First-principles data

compound  space group  functional  volume [Å³ per atom]
Hf3NbO8  Amm2  DFT-r2SCAN  10.9
TiPtSe2Te2  Pm  PBE+D3(BJ)  22.7